Calculated properties

CoAsO4 in C2/m
functional: rVV10
volume: 11 Å³ per atom

Y4SeS2 in R-3m, no. 166, (11-20) surface plane, 5.8 Å thick
functional: hybrid DFT (HSE06)
density of states within about 0.2 eV of the Fermi level: 0.608 states/eV per atom

Mg2SiO4 in P-3m1, no. 164, zinc-for-silicon substitution (Zn_Si), on 1 of 6 sublattice sites
functional: r2SCAN+rVV10
net spin moment of the cell: 2 μB
largest spin moment on one atom: 0.479 μB

ZrFe4Si2 in P42/mnm
functional: MACE-MPA-0 (machine-learned potential)
bulk modulus: 165 GPa

Mo5NbTi2 in I4/mmm, no. 139
functional: DFT (PBEsol)
volume: 15 Å³ per atom

In5P4Sb in Cm, (010) surface, 4.2 Å film
functional: hybrid DFT (HSE06)
ionization potential: 5.6 eV

La3Pt2Cu4 in C2/m, (110) surface, 7.9 Å film
functional: BEEF-vdW
surface energy: 1.1 J/m²

filled skutterudite Ru4LaAs12 in Im-3, no. 204, iridium-for-ruthenium substitution (Ir_Ru), on 1 of 8 sublattice sites
functional: r2SCAN+SOC
density of states within about 0.4 eV of the Fermi level: 0.367 states/eV per atom

NiPd5 in P4/mmm, no. 123, (110) surface plane, 7.7 Å thick
functional: DFT (LDA)
density of states within about 0.2 eV of the Fermi level: 1.930 states/eV per atom
spin polarisation near the Fermi level: -35.03 %
largest spin moment on one atom: 0.882 μB

AlIn4As2Sb3 in Imm2, no. 44
functional: PET-MAD-S 1.6 (machine-learned potential)
remark: without LO-TO splitting
top optical phonon: 321 cm⁻¹

Ti3Ta5C8 in C2/m, no. 12, neutral carbon vacancy (V_C) (site 3 of 3), supercell of 32 atoms
functional: vdW-DF3-opt1
density of states within about 0.4 eV of the Fermi level: 0.309 states/eV per atom

TiNiAl2, (001) film, about 12 Å thick (on the ordered crystal's own axes), with Cu for the outermost Al
functional: hybrid DFT (HSE06)
work function: 4.4 eV

TlKI2 in C2/m, no. 12
functional: hybrid DFT (HSE06)
theoretical band gap: 3.8 eV

Zn7Ir3 in C2/m, no. 12, (100) surface plane, 13.3 Å thick
functional: DFT (PBEsol)
work function: 4.9 eV

Ru6Ta5MoNi4 in Fmm2
functional: DFT (r2SCAN)
density: 13.37 g/cm³
mean distance to the nearest neighbour: 2.632 Å
lattice constant a: 7.578 Å
lattice constant b: 7.701 Å
lattice constant c: 15.68 Å
mean distance from Mo to its 12 nearest neighbours: 2.782 Å

Sn6GeO8 in P63mc, no. 186, neutral oxygen vacancy (V_O) (site 1 of 4), supercell of 30 atoms
functional: hybrid DFT (HSE06)
theoretical widest gap near the Fermi level: 1.542 eV
theoretical gap between filled and empty levels: 1.542 eV